Calculated properties

compound & symmetry & functional & remark & result \\
\hline
Lu$_7$Y$_8$WO$_{32}$ & #1 & r²SCAN & the magnetic order is undecided & total magnetic moment per atom 0.0 μB/atom \\
Sn$_2$Mg$_4$La & #136 & r²SCAN & - & total magnetic moment per atom 0.0 μB/atom \\
Pd$_2$S & #63 & r²SCAN & - & theoretical VBM–CBM gap 0.0 eV \\
Nd2Zn15Ge2 & R-3m & PBEsol & - & ΔE$_f$ -0.2 eV/atom \\
Mn$_2$YO$_5$ & #55 & r²SCAN+U & - & shear modulus μ 90 GPa; elastic modulus (E) 231 GPa \\
HgCu$_2$SiTe$_2$Se$_2$ & #5 & r²SCAN & - & total magnetic moment per atom 0.0 μB/atom \\
(310)-oriented Ga$_5$MnV surface & #65 & r²SCAN & - & specific surface energy 1.1 J/m² \\
(001)-oriented Bi$_5$In$_4$Ba$_5$ surface & #104 & r²SCAN & on the Ba side of (001), N next to Ba, H to Ba and Bi & E$_a$(NH$_3$* dissociation, r2SCAN) 1.14 eV; NH$_3$ dissociation barrier starting from the gas-phase molecule at the r2SCAN level 0.58 eV; adsorption energy ΔE$_{ads}$ of NH$_3$ dissociated into neighboring fragments, calculated with r2SCAN -0.06 eV; transition-state energy E$_{TS}$ for dissociative adsorption of NH$_3$ (r²SCAN) 0.576 eV \\
PtRh$_3$La$_6$ & #11 & r²SCAN & - & ΔE$_f$ -0.8 eV/atom \\
LaNiTeO6 & No. 5 & r²SCAN & - & ΔE$_f$ -1.9 eV/atom \\
InCu$_2$BS$_4$ & #82 & HSE06 & - & hole Fermi surface complexity factor (HSE06) 4.4; minimum effective mass of holes over all directions at the HSE06 level 1.18 m_e; largest eigenvalue of the HSE06 hole effective mass tensor 1.52 m_e; minimum vertical separation between the two highest valence bands near the VBM (HSE06) 0.01 eV; assured N$_v$*K* for holes (HSE06) 2.4; assured HSE06 hole DOS effective mass 2.21 m_e \\
SnTi$_2$ & #194 & r²SCAN & - & bulk modulus K 122 GPa \\
Cu$_3$Li & #139 & r²SCAN & - & total magnetic moment per atom 0.0 μB/atom \\
(110)-oriented CsCl-type RhGd surface & - & r²SCAN & on (110), C next to Gd, H to Gd and Rh & E$_a$(CH$_4$* dissociation, r2SCAN) 0.73 eV; CH$_4$ dissociation barrier starting from the gas-phase molecule at the r2SCAN level 0.584 eV; transition-state energy E$_{TS}$ for dissociative adsorption of CH$_4$ (r²SCAN) 0.58 eV \\
(210)-oriented CrHfSi surface & #62 & r²SCAN & - & specific surface energy 2.0 J/m² \\
(103)-oriented Zn$_8$RhSi$_7$Sb$_{16}$ surface & #82 & PBEsol & - & specific surface energy 0.6 J/m² \\